Calculated properties

Within DFT-PBEsol, Hf2WIn (P4/mmm) is found to have a lowest optical phonon at the zone centre (negative if imaginary) of 99.79 cm⁻¹, a resistivity from phonons at 300 K (in the basal plane) of 24.49 μΩ cm, a resistivity from phonons at 300 K (along c) of 36.92 μΩ cm, an electron-phonon coupling constant λ of 0.414 and an electrons' mean free path at 300 K of 6.114 nm.

SiTi₃ (Pm3̄n, cubic) (at the lattice parameters of V₃Si) was studied in DFT-HSE06, where its computed band gap equals 0.00 eV.

AsBr₂FSr₃ (P4/mmm, tetragonal) was studied in DFT-PBEsol, where its lowest optical phonon at the zone centre (negative if imaginary) equals -159.7 cm⁻¹, its mean electronic relative permittivity equals 4.565 and its long-wavelength refractive index (mean over directions) equals 2.137.

CuGeZr (P6̄2m, hexagonal) was studied in MACE-MPA-0 (machine-learned potential), where its elastic constant C44 equals 110.7 GPa, its Poisson's ratio (Hill average) equals 0.289, its longitudinal speed of sound in a polycrystal equals 5.247 km/s, its transverse speed of sound in a polycrystal equals 2.859 km/s and its elastic Debye temperature equals 373.9 K.